First-principles data

Task: estimate the HSE06//r2SCAN+rVV10 result for the removal of one surface atom as GeH(g) on mono-H-terminated Ge(100)-(2×1) (one H bonded to each dimer atom) (periodic surface cell, 1.28 nm² in area) (remark: not checked against measurements; an upper bound).
Answer: removal energy (at the easiest site found, with any ligands taken from the surface) 5.62 eV